Si2CN4 [Aea2, #41], vanadium incorporated on the C sublattice / DFT-r2SCAN / Bader charge of the V atom (defect charge +2): 1.94 e / Bader charge of the V atom (defect charge +1): 1.92 e / Bader charge of the V atom (defect charge 0): 1.73 e / Bader charge of the V atom (defect charge -2): 1.69 e / Bader charge of the V atom (defect charge -3): 1.84 e